DFT-r2SCAN gives CuRuW₂ [I4/mmm, #139] (in the Ta₂RuCu lattice) a resistivity times mean free path, ρλ (in the basal plane) of 8.623 10⁻¹⁶ Ω m² and a resistivity times mean free path, ρλ (along c) of 10.04 10⁻¹⁶ Ω m².
DFT-PBEsol predicts that Ga₂Y [P6/mmm, #191] (biaxially strained by +3.6% in the (0001) plane, cell otherwise fixed) has a resistivity times mean free path, ρλ (in the basal plane) of 13.28 10⁻¹⁶ Ω m², a resistivity times mean free path, ρλ (along c) of 20.77 10⁻¹⁶ Ω m², an energy relative to the unstrained cell of 36.65 meV/atom and a mean in-plane stress, positive in tension of 7.120 GPa.
DFT-PBEsol gives HfWTiC3 [P3m1] a resistivity times mean free path, ρλ (in the basal plane) of 14.11 10⁻¹⁶ Ω m², a resistivity times mean free path, ρλ (along c) of 15.68 10⁻¹⁶ Ω m², a Poisson's ratio (Hill average) of 0.215, a longitudinal speed of sound in a polycrystal of 7.092 km/s, a transverse speed of sound in a polycrystal of 4.275 km/s and an elastic Debye temperature of 638.4 K.
DFT-PBEsol gives hexagonal close-packed Mg a resistivity times mean free path, ρλ (in the basal plane) of 9.718 10⁻¹⁶ Ω m² and a resistivity times mean free path, ρλ (along c) of 8.838 10⁻¹⁶ Ω m².
DFT-r2SCAN predicts that fcc Ir [Fm3̄m, #225] (ε_[001] = +1.2%, uniaxial) has a resistivity times mean free path, ρλ (in the basal plane) of 3.802 10⁻¹⁶ Ω m², a resistivity times mean free path, ρλ (along c) of 3.673 10⁻¹⁶ Ω m², an energy relative to the unstrained cell of 3.198 meV/atom and a uniaxial stress, positive in tension of 5.965 GPa.
DFT-PBEsol predicts that RuTaGe [P4/nmm, #129] has a resistivity times mean free path, ρλ (in the basal plane) of 11.08 10⁻¹⁶ Ω m², a resistivity times mean free path, ρλ (along c) of 12.71 10⁻¹⁶ Ω m², a Poisson's ratio (Hill average) of 0.343, a longitudinal speed of sound in a polycrystal of 4.853 km/s, a transverse speed of sound in a polycrystal of 2.372 km/s and an elastic Debye temperature of 317.4 K.
DFT-r2SCAN gives NbC₂ [P6/mmm, #191] a resistivity times mean free path, ρλ (in the basal plane) of 4.630 10⁻¹⁶ Ω m² and a resistivity times mean free path, ρλ (along c) of 4.174 10⁻¹⁶ Ω m².
DFT (LDA) predicts that AlB2-type TaB₂ has a resistivity times mean free path, ρλ (in the basal plane) of 5.731 10⁻¹⁶ Ω m² and a resistivity times mean free path, ρλ (along c) of 5.566 10⁻¹⁶ Ω m².
DFT-PBEsol predicts that CsCl-type AlRu (ε_biax = -1% in the (001) plane) has a resistivity times mean free path, ρλ (in the basal plane) of 5.448 10⁻¹⁶ Ω m², a resistivity times mean free path, ρλ (along c) of 5.629 10⁻¹⁶ Ω m², an energy relative to the unstrained cell of 2.949 meV/atom and a mean in-plane stress, positive in tension of -3.620 GPa.
DFT-PBEsol predicts that alpha-Sc (under 3 GPa pressure) has a resistivity times mean free path, ρλ (in the basal plane) of 12.98 10⁻¹⁶ Ω m² and a resistivity times mean free path, ρλ (along c) of 4.827 10⁻¹⁶ Ω m².
DFT-r2SCAN gives hexagonal NiSb (ε_[0001] = +3%, uniaxial) a resistivity times mean free path, ρλ (in the basal plane) of 9.894 10⁻¹⁶ Ω m², a resistivity times mean free path, ρλ (along c) of 10.24 10⁻¹⁶ Ω m², an energy relative to the unstrained cell of 6.663 meV/atom and a uniaxial stress, positive in tension of 4.151 GPa.
DFT-r2SCAN predicts that hexagonal MoP (under 4 GPa pressure) has a resistivity times mean free path, ρλ (in the basal plane) of 12.91 10⁻¹⁶ Ω m² and a resistivity times mean free path, ρλ (along c) of 9.101 10⁻¹⁶ Ω m².